Computed values

With HSE06, we obtain for CaPb4Se5 (space group I4/m) a calculated band gap E$_{g}$ of 1.5 eV.
With PBEsol, we obtain for zinc-blende gallium nitride (space group F$\bar{4}$3m, #216) a calculated band gap E$_{g}$ of 1.7 eV. Measurements on it find a band gap of 3.23 eV (zincblende, direct, modulated photoreflectance).
With r2SCAN, we obtain for NbRu2Al (space group Fm-3m) (-1.6% uniaxial strain along [001]) a calculated band gap E$_{g}$ of 0.0 eV.
With HSE06, we obtain for kotulskite (PdTe) (space group P63/mmc) (-2.25% uniaxial strain along [0001], other dimensions held) a calculated band gap E$_{g}$ of 0.0 eV. Experimentally, unstrained PdTe (NiAs type, P63/mmc) has a band gap of 0 eV (a metal, no gap).
With PBEsol, we obtain for zinc silicate (Zn$_{2}$SiO$_{4}$) (space group I$\bar{4}$2d, #122) (under an applied pressure of 3 GPa) a calculated band gap E$_{g}$ of 2.8 eV. When Zn2SiO4 (willemite, R-3) at ambient pressure is measured, the band gap is 5.4 eV.
With HSE06, we obtain for LaMnSi (space group P4/nmm) (on the lattice of LaMnGe) a calculated band gap E$_{g}$ of 0.0 eV.
Calculations on Sn$_{2}$S$_{3}$Se (space group P$\bar{1}$, #2) (under biaxial strain of +0.8% in the (100) plane) with rVV10 yield a calculated band gap E$_{g}$ of 0.4 eV.
Calculations on Mg3ZnO4 (space group P4/mmm) (-4.5% uniaxial strain along [100]) with HSE06 yield a calculated band gap E$_{g}$ of 4.5 eV.